Simulation summary

When La3Zn2Si3 in Cmcm, No. 63 is calculated with r2SCAN, the spectral reflectance R(λ) at 450 nm is 44 %, the spectral reflectance R(λ) at 550 nm is 45 %, the spectral reflectance R(λ) at 633 nm is 47 % and the spectral reflectance R(λ) at 650 nm is 48 %.
When Ca2PdSn8 in P4/mmm, No. 123 is calculated with r2SCAN, the CIELAB lightness is 90, the CIELAB red-green coordinate a* is -1, the CIELAB b* is 4 and the C*_ab is 4.
We ran r2SCAN on YMg6Zn2 in P4/mmm, No. 123 and found that its average net Bader charge per Y atom is 1.60 e, its average net Bader charge per Mg atom is 0.56 e and its average net Bader charge per Zn atom is -2.49 e.
We ran r²SCAN+rVV10 shifted to the HSE06 gap on C18H4F10N2O in P1, No. 1 and found that its n (λ = 589 nm, E at 41° to c) is 1.55, its n (λ = 589 nm, E at 6° to b) is 1.92 and its n(589 nm) at 42° from the a axis is 3.58.
When Ac5TlAl5 in P-6m2, No. 187 is calculated with r2SCAN, the formation energy per atom is -0.40 eV/atom.
We ran r²SCAN+U on Co2Ge3O8 in C2/m, No. 12 and found that its volume is 10.5 Å³/atom.
We ran r2SCAN on MgIn12Bi3 in P4/mmm and found that its DOS at E_F is 0.44 per eV per atom.
When Fe3Mo5N8 in C2/m, No. 12 is calculated with r2SCAN, the iron 3d occupation number per atom is 6.4, the occupied Fe 3d band center relative to the Fermi level is -3.38 eV, the molybdenum 4d occupation number per atom is 4.4, the occupied Mo 4d band center relative to the Fermi level is -4.49 eV, the nitrogen 2p occupation number per atom is 4.1 and the occupied N 2p band center relative to the Fermi level is -5.63 eV.